DFT results

formula  system  theory  remark  result
bare Cu(111) surface  ordered monolayer of the thiol C11H22S (R-SH → RS* + ½ H2, R = undec-10-enyl), surface density 3.64 molecules per nm², 1 in each cell  rev-vdW-DF2  not checked against measurements  work function of the uncoated surface 5.07 eV
the reaction WF6* + Si* → WF5* + SiF* on W(110)  -  harmonic transition-state theory on RPBE//rev-vdW-DF2  -  log10 of the backward rate constant in s⁻¹ (300 °C, per site at unit coverages) -9.1
graphite cut parallel to the (0001) plane  one impact of a neutral 36 eV Ar atom, 0° off normal, aimed 0.1 Å from the center of the most open top-layer hollow, initial line of flight 1.32 and 1.36 Å from two top C atoms, T_sub = 0 K, depth w.r.t. the uppermost host atom (+ below, − above)  r2SCAN molecular dynamics  one trajectory, not a mean  kinetic energy of the slab (at 1 fs) 0.00 eV; kinetic energy of the slab (at 5.9 fs) 0.00 eV; kinetic energy of the slab (at 10.9 fs) 0.07 eV; kinetic energy of the slab (at 16.6 fs) 1.77 eV; kinetic energy of the slab (at 19.4 fs) 4.57 eV; kinetic energy of the slab (at 37.2 fs) 14.27 eV
HCl* → Cl* + H* on Si-terminated tetragonal WSi₂(112)  -  optB88-vdW//rev-vdW-DF2  not checked against measurements  reaction energy (each species adsorbed separately) -1.88 eV
AlI₃* → AlI₂* + I* on Al/Ir-terminated IrAl(110)  -  RPBE//rev-vdW-DF2  it probably has a faster way to split  activation barrier from the adsorbed reactant 0.06 eV; energy of the transition state relative to the gas-phase reactant -1.91 eV
gas-phase reaction Al(iPr-amd)(C2H5)2 → Al(CH3CH(CH3)NC(CH2)NCH(CH3)CH3)(C2H5) + C2H6  iPr-amd: N,N'-diisopropylacetamidinate  PBE0-D3(BJ)  not checked against measurements  reaction enthalpy at 298 K 141.1 kJ/mol; reaction entropy at 298 K and 1 bar 145 J/(mol K)
Ruddlesden-Popper-type Sr₃Hf₂O₇  (001)-oriented film under -2% biaxial strain, space group C2/c, axes of the ideal Ruddlesden-Popper cell with a ≤ b, single domain, 0 K, constant strain  LDA  not checked against measurements  lowest principal static permittivity 16.4; middle principal static permittivity 24.9; highest principal static permittivity 35.4
unsupported (001) nanosheet comprising 6 cationic layers of orthorhombic Pca21-ZrO₂  c is the polar axis, F⁻ adsorption on the positive side and F-for-O substitution on the negative side, each at 2 per 27 Å², sides assigned from the as-cleaved polarization  r2SCAN+rVV10  not checked against measurements; the film left that phase as it relaxed, and what it became depends on the search; rough, as the bare film leaves this phase  energy change from the bare film (per pair of charges put on the faces, taking up HF and giving off H2O, negative if favorable) -3.225 eV